Simulation summary

Ti6Be23 (space group Fm-3m); DFT-r2SCAN; nearest neighbours (Be–Be): 2.13 Å; nearest neighbours (Ti–Be): 2.59 Å
Li4AgCl6 (space group Cc, #9); DFT-r2SCAN; nearest neighbours (Li–Cl): 2.28 Å; nearest neighbours (Ag–Cl): 2.43 Å
calcium monoselenide (space group P63/mmc, #194); r2SCAN+rVV10; nearest neighbours (Ca–Se): 2.97 Å
BaPd2SnAs (space group I4/mmm, #139); DFT-r2SCAN; nearest neighbours (Pd–As): 2.63 Å; nearest neighbours (Pd–Sn): 2.73 Å; nearest neighbours (Ba–As): 3.39 Å